Simulation summary

When SiC (Pmn21, No. 31) is calculated with DD-RSH-CAM, the calculated DD-RSH-CAM minimum direct gap minus fundamental gap is 0.51 eV. We ran DD-RSH-CAM with spin-orbit coupling on Rb2SnTe4 (P21/m, No. 11) and found that its calculated DD-RSH-CAM minimum direct gap minus fundamental gap is 0.33 eV. We ran DD-RSH-CAM with spin-orbit coupling on GeS (Cmc21, No. 36) and found that its calculated DD-RSH-CAM minimum direct gap minus fundamental gap is 0.00 eV. We ran DD-RSH-CAM with spin-orbit coupling on BeGeO3 (Aem2, No. 39) and found that its calculated DD-RSH-CAM minimum direct gap minus fundamental gap is 0.05 eV.